PBEsol+DMFT predicts that a neutral Nb vacancy (VNb) (site 1 of 3) in tetragonal Nb₇SrO₉ in P4/mmm (34-atom cell) has a long-time d-shell moment in the paramagnet (maximum over sites) of 0.067 μ_B and a largest instantaneous d-shell moment m_inst of 1.561 μ_B.
PBEsol+DMFT gives an Al substitutional on As (AlAs) (site 2 of 3) in tetragonal CuCo₃La₂As₄ in P4̄m2 (5% Al) a long-time d-shell moment in the paramagnet (maximum over sites) of 0.834 μ_B and a largest instantaneous d-shell moment m_inst of 1.568 μ_B.